{"formula": "ZrN", "sg": "I4/mmm", "case": "C substituting for N, under -0.75% of biaxial strain in the (001) plane, 12.5% C", "xc": "GGA-PBEsol", "electronic DOS in a window of about ±0.4 eV centered on the Fermi energy [states/eV per atom]": 0.311}
{"formula": "orthorhombic Sn5Ge11", "sg": "Pmm2", "case": "As_{Ge} (site 3 of 7), 4.55% As", "xc": "DFT-LDA", "electronic DOS in a window of about ±0.4 eV centered on the Fermi energy [states/eV per atom]": 0.122}
{"formula": "tetragonal Ca2MnFeSi2", "sg": "P-4m2", "case": "Co_{Fe}, 1 in 4", "xc": "GGA-PBEsol", "electronic DOS in a window of about ±0.4 eV centered on the Fermi energy [states/eV per atom]": 0.705, "DOS spin polarization near EF [%]": -18.68, "net magnetic moment of the simulation cell (spin only) [μ_B]": 10.37, "highest spin magnetic moment among all atomic sites [μ_B]": 2.063}
{"formula": "orthorhombic PdNiGe2", "sg": "Pmn21", "case": "(100)-oriented surface, 3.6 Å film", "xc": "GGA-PBEsol", "electronic DOS in a window of about ±0.4 eV centered on the Fermi energy [states/eV per atom]": 0.643}
{"formula": "rhombohedral LiMg2Pt", "sg": "R-3m", "case": "Pd_{Pt}, under +2% of biaxial strain in the (111) plane, 25% Pd", "xc": "GGA-PBEsol", "electronic DOS in a window of about ±0.4 eV centered on the Fermi energy [states/eV per atom]": 0.369}
{"formula": "Ca2AuAgSb4", "sg": "P-4m2", "xc": "GGA-PBEsol", "electronic DOS in a window of about ±0.4 eV centered on the Fermi energy [states/eV per atom]": 0.492}
{"formula": "trigonal InAlPSb", "sg": "P3m1", "case": "Mg_{In}, 25% Mg", "xc": "GGA-PBEsol", "electronic DOS in a window of about ±0.4 eV centered on the Fermi energy [states/eV per atom]": 0.151}
{"formula": "monoclinic Ti3Nb2Ru5", "sg": "P2/m", "xc": "GGA-PBEsol", "electronic DOS in a window of about ±0.4 eV centered on the Fermi energy [states/eV per atom]": 0.719}
{"formula": "TiReSi", "sg": "P-62m", "case": "neutral Si vacancy (6-fold site), 27-atom cell", "xc": "GGA-PBE", "electronic DOS in a window of about ±0.4 eV centered on the Fermi energy [states/eV per atom]": 0.588}
{"formula": "monoclinic ZrTi2N3", "sg": "C2/c", "xc": "GGA-PBEsol", "electronic DOS in a window of about ±0.4 eV centered on the Fermi energy [states/eV per atom]": 0.411}
{"formula": "orthorhombic Ti2S3O", "sg": "Amm2", "xc": "GGA-PBE", "electronic DOS in a window of about ±0.4 eV centered on the Fermi energy [states/eV per atom]": 0.163}
{"formula": "monoclinic TiHf3NbC5", "sg": "Cm", "case": "V_{Hf}⁰ (site 3 of 3), 30-atom cell", "xc": "optB88-vdW", "electronic DOS in a window of about ±0.4 eV centered on the Fermi energy [states/eV per atom]": 0.342}
{"formula": "B2 CoAl", "xc": "PW91", "remark": "doubtful: the average over energy may be far from the value at the Fermi level itself, and can even change the other way", "electronic DOS in a window of about ±0.4 eV centered on the Fermi energy [states/eV per atom]": 0.441}
{"formula": "cubic Ca6BiSiN2", "sg": "Fm-3m", "xc": "DFT-LDA", "electronic DOS in a window of about ±0.4 eV centered on the Fermi energy [states/eV per atom]": 0.515}
{"formula": "rhombohedral InGa6As2Sb5", "sg": "R3m", "case": "Se_{Sb} (site 2 of 5), 5% Se", "xc": "GGA-PBEsol", "electronic DOS in a window of about ±0.4 eV centered on the Fermi energy [states/eV per atom]": 0.088}
{"formula": "orthorhombic In3AlSb3As", "sg": "Pmmm", "case": "Cd_{In} (site 2 of 2), 5.56% Cd", "xc": "revPBE+D3(BJ)", "electronic DOS in a window of about ±0.4 eV centered on the Fermi energy [states/eV per atom]": 0.463}
{"formula": "Co3S4", "sg": "I41/amd", "case": "Mg substituting for Co (6-fold site), 1 in 12", "xc": "DFT-LDA", "remark": "doubtful", "electronic DOS in a window of about ±0.4 eV centered on the Fermi energy [states/eV per atom]": 0.703}
{"formula": "tetragonal CSi7", "sg": "P-4m2", "case": "N_{C}, 1 in 4", "xc": "LAK", "electronic DOS in a window of about ±0.4 eV centered on the Fermi energy [states/eV per atom]": 0.069}
{"formula": "monoclinic Si6GeC5", "sg": "C2", "xc": "GGA-PBEsol", "remark": "doubtful", "electronic DOS in a window of about ±0.4 eV centered on the Fermi energy [states/eV per atom]": 0.132}
{"formula": "monoclinic Si5GeC4", "sg": "Cm", "xc": "GGA-PBEsol", "electronic DOS in a window of about ±0.4 eV centered on the Fermi energy [states/eV per atom]": 0.173}
{"formula": "trigonal WMoAl10", "sg": "P312", "xc": "GGA-PBEsol", "electronic DOS in a window of about ±0.4 eV centered on the Fermi energy [states/eV per atom]": 0.190}
{"formula": "TiTaMo2Si8", "sg": "C222", "case": "Ga substituting for Si (next to 3 Mo, 5 Si, 1 Ta and 1 Ti), 6.25% Ga", "xc": "r²SCAN", "electronic DOS in a window of about ±0.4 eV centered on the Fermi energy [states/eV per atom]": 0.337}
{"formula": "tetragonal TiMoCoAl5", "sg": "P4/mmm", "xc": "GGA-PBE", "electronic DOS in a window of about ±0.4 eV centered on the Fermi energy [states/eV per atom]": 0.741}
{"formula": "Nb3S3TeSe2", "case": "isolated sheet", "xc": "GFN1-xTB (tight binding)", "remark": "doubtful: the average over energy may be far from the value at the Fermi level itself, and can even change the other way", "electronic DOS in a window of about ±0.4 eV centered on the Fermi energy [states/eV per atom]": 1.075}